Calculated properties

HSE06 run on monoclinic Sr9Cu2Zn4O14 in C2/m, no. 12, vacancy on the copper sublattice finished: E(+/0) - E_VBM = 0.94 eV, donor ionization energy (+/0) = 2.69 eV, acceptor ionization energy (0/−) = 0.97 eV, E_CBM - E(0/−) = 2.66 eV